DFT results

AlEt3 adsorbed on hydroxylated monoclinic HfO2(-111), with 2.3 terminal OH, 2.3 bridging OH and 2.3 H2O per nm², associative (non-dissociative) adsorption at 0.76 nm⁻²; r2SCAN+rVV10 (remark: a bond of the surface opens); deformation energy of the surface: 0.77 eV; deformation energy of the adsorbate: 0.56 eV; interaction energy of the deformed adsorbate and surface: -3.24 eV; nonlocal dispersion term of the adsorption energy: -0.56 eV
Ge diffusion along the Σ5 (310)[001] symmetric tilt grain boundary in fcc Cu; r2SCAN (remark: this method missed its lab check); energy of the substitutional Ge above the most stable state of Ge there: 0.00 eV; energy of the pair of substitutional Ge and a vacancy on Cu sites above the most stable state of Ge there: 0.55 eV; energy of the Ge interstitial or interstitialcy above the most stable state of Ge there: 0.33 eV
reaction cyclo[C(C(C)(CH2))CHCC(C)CHCH]* → CH2C(C)C(CHC)CHCHCC* on Ru(10-11); harmonic transition-state theory on optB88-vdW//rev-vdW-DF2 (remark: the same calculation in rev-vdW-DF2 missed its lab check on barriers); log10 of the forward rate constant in s⁻¹ (200 °C): 8.1; log10 of the forward rate constant in s⁻¹ (300 °C): 9.0; log10 of the forward rate constant in s⁻¹ (400 °C): 9.7; log10 of the backward rate constant in s⁻¹ (300 °C): 5.6
β-Si3N4, Ti interstitial, overall spin moment 1 μB when the defect charge is -1, 0 μB when it is -2; r2SCAN (remark: one charge is never the lowest (negative U); such energies were too low in their lab check); vertical photoionization energy (electron release from charge -2): 2.18 eV; vertical emission energy if radiative (hole capture at charge -2): 2.80 eV
amorphous oxide with a metal composition of In:Ga:Zn = 3:1:1, O atom (bonded to 3 In and 1 Ga at 1.86 to 2.57 Å), defect-free, melt-quenched sample 4; r2SCAN with semicore states (remark: such values missed their lab check; a learned potential made the glass); quadrupole coupling C_Q of ¹⁷O: 2.95 MHz
isolated system of two neutral niobium atoms, state: lowest found, energy reference: free atoms; scalar-relativistic Hartree-Fock (remark: not checked against measurements); interaction energy (0.7 Å apart): 830.8 eV; interaction energy (0.8 Å apart): 511.6 eV; interaction energy (0.9 Å apart): 312.5 eV; interaction energy (1 Å apart): 190.0 eV; interaction energy (1.1 Å apart): 116.3 eV; interaction energy (1.2 Å apart): 71.60 eV
reaction of Al(C2H5)3 with CH3OH to form Al(C2H5)2(CH3O) and C2H6 in the gas phase; r2SCAN-D4//ωB97X-D3(BJ); reaction enthalpy at 298 K: -157.4 kJ/mol
Si30C10O55H30 supercell representing OSG (SiCOH) with 1 terminal methyl per 3 Si, reaction Si-O + HCl → Si-Cl + H-O of one molecule with one Si-O bond, in the pre-reactive complex for attack at Si in 4-fold O coordination, at a typical 1.62 Å bond to a leaving O that links 2 Si at an angle of 132°; r2SCAN+rVV10 (remark: the glass is a bond-switching model); Bader charge of the attacked Si: 3.27 e; Bader charge of the leaving O: -1.63 e; Bader charge of the molecule's Cl: -0.40 e; Bader charge of the transferred H: 0.37 e
gaseous ZnHI⁺, doublet, cation of: hydridoiodozinc; ωB97X-D3(BJ); Zn-H distance: 1.513 Å; Zn-I distance: 2.590 Å; H-Zn-I angle: 180 degrees
α-TeO2 (P4_12_12), Cl substitutional on O, dopant-favourable growth limit, (Δμ_Cl, Δμ_O) = (-1.2, -1.58) eV with respect to the elements; r2SCAN with HSE06 band edges (remark: not checked against measurements); formation energy with Fermi level at valence band top (charge +1): -0.71 eV; formation energy with Fermi level at valence band top (charge 0): 2.62 eV; formation energy with Fermi level at valence band top (charge -1): 5.32 eV; formation energy with Fermi level in mid gap: 1.37 eV
bare (110) face of molybdenum, MoOF4 adsorbed on a full inhibitor layer of butanethiol (bound by BuSH → C4H9S* + ½ H2; 5.9 per nm²), less one molecule per cell,, A = 1.54 nm², P = 10 Pa; transition-state theory on rev-vdW-DF2//r2SCAN+rVV10 (remark: not checked against measurements; it binds more strongly between the inhibitors; the adsorbed precursor is ionized, so this holds only at about one per cell; with estimated vibrations); log10 of the equilibrium fractional coverage by the intact molecule, ignoring reactions (400 °C): -3.7
amorphous oxide with a metal composition of In:Ga:Zn = 1:2:1, O atom (bonded to 2 In and 1 Ga; 3.17 Å from the defect) at an O vacancy (charge 0; the missing O was bonded to 1 In, 2 Ga and 1 Zn; nearest metals Ga at 1.6 Å, In at 1.7 Å, Ga at 2.5 Å, Zn at 2.6 Å and In at 3.8 Å); r2SCAN (remark: such values missed their lab check; a learned potential made the glass); quadrupole coupling C_Q of ¹⁷O: 3.34 MHz; field-gradient asymmetry η: 0.46
gas-phase bond fission of SbH2Cl yielding SbH2 + Cl; B2GP-PLYP-D3(BJ)//ωB97X-D3(BJ) (remark: not checked against measurements); bond dissociation energy at 0 K: 3.16 eV
gas-phase reaction AlH(CH3)2 → Al(CH3) + CH4; transition-state theory on ωB97M-V//PBE0-D3(BJ) with Lindemann falloff (remark: this method missed its lab check on main-group rates); log10 of the rate constant in s⁻¹ (300 °C, in 100 Pa of N2): -15.5
alpha-quartz SiO2, vacancy–F complex (V_O–F_O), minimum-energy configuration at every charge state; HSE06 (remark: the supercell may bias an open shell's anisotropy; its two charges lie on unlike sites or axes; not checked against measurements); transition level above the valence band top at a hydrostatic volume change of -1.5% (0/-1): 5.430 eV; transition level above the valence band top at a hydrostatic volume change of +1.5% (0/-1): 5.533 eV; transition level above the valence band top at -2% biaxial strain in the (001) plane (0/-1): 5.397 eV; transition level above the valence band top at +2% biaxial strain in the (001) plane (0/-1): 5.634 eV; transition level above the valence band top at -1% strain under uniaxial stress along [100] in the most favourable orientation (0/-1): 5.460 eV; transition level above the valence band top at +1% strain under uniaxial stress along [100] in the most favourable orientation (0/-1): 5.495 eV
low-density amorphous InGaZnO4 (5.53 g/cm³), O atom (bonded to 2 In and 2 Zn at 1.95 to 2.28 Å), defect-free, melt-quenched sample 8; LAK on r2SCAN geometries (remark: such values missed their lab check; a learned potential made the glass); quadrupole coupling C_Q of ¹⁷O: 2.59 MHz
wurtzite GaN, Ru interstitial; DD-RSH-CAM (remark: a lower state may be missing; less sure for a partly filled d or f shell; this method missed its lab check); transition level above valence band (+3/+2): 0.30 eV; transition level below conduction band (+3/+2): 3.33 eV
reaction HCl* → Cl* + H* on Si-terminated tetragonal MoSi2(112) precovered with 4.8 Si per nm², supercell area of 1.24 nm²; r2SCAN+rVV10//rev-vdW-DF2 (remark: not checked against measurements; an adsorbed state may be short-lived); reaction energy (each species adsorbed separately): -1.77 eV
elementary step CCHN* → CHC* + N* on the NiAl(110) surface; non-spin-polarized r2SCAN+rVV10//rev-vdW-DF2 in VASP (remark: the same calculation in rev-vdW-DF2 missed its lab check; these minima needn't be the lowest); forward barrier from the local minimum just before the transition state: 1.302 eV; reverse barrier from the local minimum just after the transition state: 1.097 eV
reaction Al(C2H5)3Cl* + Ti(N(CH3)2)2Cl* → Ti(N(CH3)2)2(C2H5)Cl* + Al(C2H5)2Cl* on Al-terminated γ-TiAl(110); harmonic transition-state theory on r2SCAN+rVV10//rev-vdW-DF2 (remark: the same calculation in rev-vdW-DF2 missed its lab check on barriers; DFT didn't follow the whole path; the slab's lower magnetic state isn't used); log10 of the forward rate constant in s⁻¹ (200 °C, per site at unit coverages): -0.6; log10 of the forward rate constant in s⁻¹ (300 °C, per site at unit coverages): 1.6; log10 of the forward rate constant in s⁻¹ (400 °C, per site at unit coverages): 3.3; log10 of the backward rate constant in s⁻¹ (300 °C, per site at unit coverages): -0.3
amorphous WO3, OH coverage 4.1 nm⁻² (native WOx model), bis(2,4-dimethylpentadienyl)ruthenium adsorbed, surface cell area 1.46 nm²; optB88-vdW//r2SCAN+rVV10 (remark: not checked against measurements; one patch of a glass that a learned potential made); molecular adsorption energy (negative if bound): -1.35 eV
product complex of the gas-phase abstraction Rh(acac)(cod) + OH → Rh(cyclo[CH2CH2CHCHCH2CHCHCH])(acac) + H2O, doublet; acac: acetylacetonate, cod: 1,5-cyclooctadiene; ωB97M-V//ωB97X-D3(BJ) (remark: not checked against measurements); enthalpy at 298 K relative to the separated reactants: -146.6 kJ/mol
clean (100) surface of silicon with p(2×2) ordering of buckled dimers, N atom (bonded to H and 2 C, and to Si of the surface) of intact adsorbed HNEtMe, surface coverage 0.85 nm⁻²; r2SCAN on r2SCAN+rVV10 geometries; Bader charge of N (ground state): -1.37 e; Bader charge of N (with the core hole, counting its charge): -1.34 e; adsorbate's gain of Bader electrons with the core hole (which overstates the charge transfer): 0.24
Co (P63/mmc), randomly placed Si atoms on Co sites, 3.1 per 100 lattice sites, begun with parallel moments; r2SCAN on PBEsol geometries (remark: this functional tends to overestimate metals' moments); mean size of an atom's magnetic moment: 1.68 μB; largest size of an atom's magnetic moment: 1.79 μB
gaseous Mo(NtBu)Cl⁺, triplet, cation of: (tert-butylimido)chloromolybdenum; ωB97X-D3(BJ); Hirshfeld charge on the Mo atom: 0.93 e; Hirshfeld charge on the tert-butylimido ligand: 0.18 e; Hirshfeld charge on the Cl atom: -0.11 e; Hirshfeld spin population on the Mo atom: 2.05; Hirshfeld spin population on the tert-butylimido ligand: -0.16; Hirshfeld spin population on the Cl atom: 0.11
gas-phase dissociative ionization e⁻ + chd → C6H7⁺ (SMILES [CH]1C=CC=CC1) + H + 2 e⁻, parent molecule: 1,3-cyclohexadiene; ωB97M-V//ωB97X-D3(BJ); thermochemical threshold energy at 0 K: 9.83 eV
In/Nb co-doped tetragonal HfO2 (P42/nmc) with 3.12% In and 3.12% Nb on the cation sites, relaxed lattice parameters and positions (zero stress), one Hf30InNbO64 SQS, no configurational averaging; r2SCAN (remark: not checked against measurements; the tetragonal cell is distorted, and is tetragonal only on average); mean optical permittivity: 4.75
β1-Cu3Al, J ⟂ [1-10] within the (110) surface plane, single crystal, Fuchs-Sondheimer-type diffuse surfaces with p = 0; r2SCAN + a Boltzmann size-effect model (remark: not checked against measurements; its bulk resistivity comes from a calculation that missed its lab check; the phonons aren't converged; the lattice has imaginary phonons at 295 K in one or more functionals); square-wire resistivity at 295 K (5 nm wide): 15.6 μΩ cm; square-wire resistivity at 295 K (10 nm wide): 10.1 μΩ cm; square-wire resistivity at 295 K (20 nm wide): 7.22 μΩ cm
aqueous Ge-H bond breaking on germanium (GeH(GeH3)2-H cluster) with HF as the etching species, no further explicit waters, etchant at 1 mol/L, direct path with no adduct; LC-ωPBE-D3(BJ)/SMD//B3LYP-D4 (remark: this method missed its lab check; ωB97M-V's barriers for Ge and SiGe are far above those from measured etch rates); Gibbs energy barrier at 25 °C (largest rise from the reactants or any minimum reached first): 176.6 kJ/mol; log10 of the Eyring rate per bond in s⁻¹ (25 °C, 1 mol/L of etchant): -18.1
the gas-phase dissociation ZnMe2(PH3)⁺ → ZnMe2⁺ + PH3; ωB97M-V//ωB97X-D3(BJ) (remark: not checked against measurements); dissociation energy at 0 K: 1.04 eV
Au4 K1 Sn6 (Fddd), r2SCAN-optimized geometry with lattice parameters a < b < c; LAK + Boltzmann transport with a constant mean free path (remark: the same calculation in r2SCAN missed its lab check; so anisotropic that a polycrystal's value can lie far from the mean); ordinary weak-field Hall coefficient at 295 K (negative if electron-like) (field along a): 14.8 ×10⁻¹⁰ m³/C; ordinary weak-field Hall coefficient at 295 K (negative if electron-like) (field along b): 6.15 ×10⁻¹⁰ m³/C; ordinary weak-field Hall coefficient at 295 K (negative if electron-like) (field along c): 6.25 ×10⁻¹⁰ m³/C; ordinary weak-field Hall coefficient at 295 K (negative if electron-like) (averaged over directions): 9.08 ×10⁻¹⁰ m³/C
4H-SiC (P63mc), vacancy of Si, 4H polytype, charge -1, spin 3/2, on the hexagonal site of Si, about C3v symmetry; HSE06; net spin on all the C atoms: 2.86 electrons; net spin on all the Si atoms: 0.14 electrons